First-principles data

crystal, case, method, remark, log10 of the forward rate constant in s⁻¹ at 200 °C, log10 of the forward rate constant in s⁻¹ at 300 °C, log10 of the forward rate constant in s⁻¹ at 400 °C, "log10 of the reverse rate constant in s⁻¹ at 300 °C, per site at unit coverages"
CH3CH2I* → C2H5* + I* on Rh(111) already carrying 9.9 × 10¹⁴ F adatoms/cm², surface cell area 1.01 nm², harmonic transition-state theory on optB88-vdW//rev-vdW-DF2, the same calculation in rev-vdW-DF2 missed its lab check on clean surfaces' barriers, 9.3, 10.0, 10.4, 6.7